{"formula": "(101) surface of α-cristobalite SiO2 with 4.9 Q³ silanols/nm²", "case": "band of the Si-O stretch of OH bonded to Al and Si (one mode per cell) at the reacting site before the step Al-O-H* + Hf(NMe2)4 → Al-O-Hf(NMe2)3* + HNMe2 (earlier: AlMe3 monomer binds at O-H and loses Me as CH4, then H2O replaces the grafted group's Me with OH, releasing CH4 (twice)), 1.6 nm² cell", "xc": "rev-vdW-DF2", "remark": "not checked against measurements; less sure, as it couples to atoms that were held", "out-of-plane IR intensity per cell [km/mol]": 18}